Simulation summary

formula	space group	functional	result
Ba2Ni5Si4	C2/m, No. 12	r2SCAN	mean Bader charge (Ba) 1.25 e; mean Bader charge (Ni) -0.55 e; mean Bader charge (Si) 0.06 e
Ba2MgPd4In3	P-4m2, No. 115	r2SCAN	mean Bader charge (Ba) 1.27 e; mean Bader charge (Mg) 1.39 e; mean Bader charge (Pd) -1.13 e; mean Bader charge (In) 0.19 e
C5H2BrI2N	Pnma, No. 62	r²SCAN+rVV10	mean Bader charge (C) 0.14 e; mean Bader charge (H) 0.09 e; mean Bader charge (N) -1.30 e; mean Bader charge (I) 0.21 e; mean Bader charge (Br) -0.02 e
Hf2ZrZn	P4mm, No. 99	r2SCAN	mean Bader charge (Hf) 0.29 e; mean Bader charge (Zr) 0.55 e; mean Bader charge (Zn) -1.13 e
Mg4RhCu3	P4/mmm, No. 123	r2SCAN	mean Bader charge (Mg) 1.56 e; mean Bader charge (Rh) -2.23 e; mean Bader charge (Cu) -1.34 e
FeRhAl2	P4/mmm, No. 123	r2SCAN	mean Bader charge (Fe) -1.30 e; mean Bader charge (Rh) -2.27 e; mean Bader charge (Al) 1.78 e
VGaAl	Cmmm, No. 65	r2SCAN	mean Bader charge (V) 0.43 e; mean Bader charge (Ga) -1.02 e; mean Bader charge (Al) 0.59 e
Ti2PtN	R-3m, No. 166	r2SCAN	mean Bader charge (Ti) 1.58 e; mean Bader charge (Pt) -1.29 e; mean Bader charge (N) -1.87 e
ZnAl7	Fm-3m, No. 225	r2SCAN	mean Bader charge (Zn) -0.65 e; mean Bader charge (Al) 0.09 e
Pd2Cu9Au	P4/mmm, No. 123	r2SCAN	mean Bader charge (Pd) -0.40 e; mean Bader charge (Cu) 0.15 e; mean Bader charge (Au) -0.57 e
Ti2PtGa	P4/mmm, No. 123	r2SCAN	mean Bader charge (Ti) 1.24 e; mean Bader charge (Pt) -1.97 e; mean Bader charge (Ga) -0.50 e
Ba3Pd2Bi3	Cmcm	r²SCAN+rVV10	mean Bader charge (Ba) 1.21 e; mean Bader charge (Pd) -0.74 e; mean Bader charge (Bi) -0.72 e
Hf6CoGe2	P-62m, No. 189	r2SCAN	mean Bader charge (Hf) 0.98 e; mean Bader charge (Co) -2.18 e; mean Bader charge (Ge) -1.85 e
CaPd6Cu6	Immm, No. 71	r2SCAN	mean Bader charge (Ca) 1.41 e; mean Bader charge (Pd) -0.32 e; mean Bader charge (Cu) 0.09 e
LaScIr2Ga2	P-3m1, No. 164	r2SCAN	mean Bader charge (La) 1.61 e; mean Bader charge (Sc) 1.60 e; mean Bader charge (Ir) -1.69 e; mean Bader charge (Ga) 0.09 e
Na4(O2)F5	C2/m	r2SCAN	mean Bader charge (Na) 0.90 e; mean Bader charge (O) 0.18 e; mean Bader charge (F) -0.79 e
FeGaGe	Fddd, No. 70	r2SCAN	mean Bader charge (Fe) -0.08 e; mean Bader charge (Ga) 0.17 e; mean Bader charge (Ge) -0.08 e
CaLaIn4	F-43m	r2SCAN	mean Bader charge (Ca) 1.30 e; mean Bader charge (La) 1.22 e; mean Bader charge (In) -0.63 e
C9H20Br4ClN	I-4, No. 82	r²SCAN+rVV10	mean Bader charge (C) 0.09 e; mean Bader charge (H) 0.05 e; mean Bader charge (N) -1.00 e; mean Bader charge (Br) -0.01 e; mean Bader charge (Cl) -0.66 e
Ti2Mn	Cmcm, No. 63	r2SCAN	mean Bader charge (Ti) 0.78 e; mean Bader charge (Mn) -1.57 e
Sc8C4O	R-3m	r2SCAN	mean Bader charge (Sc) 1.55 e; mean Bader charge (C) -2.24 e; mean Bader charge (O) -1.54 e
MnPd4Ag3	I4/mmm	r2SCAN	mean Bader charge (Mn) 0.94 e; mean Bader charge (Pd) -0.29 e; mean Bader charge (Ag) 0.07 e
FeAsSe	Pmn21, No. 31	r2SCAN	mean Bader charge (Fe) 0.52 e; mean Bader charge (As) -0.07 e; mean Bader charge (Se) -0.45 e
ZrPt2Zn3	P6/mmm, No. 191	r2SCAN	mean Bader charge (Zr) 1.68 e; mean Bader charge (Pt) -1.19 e; mean Bader charge (Zn) 0.23 e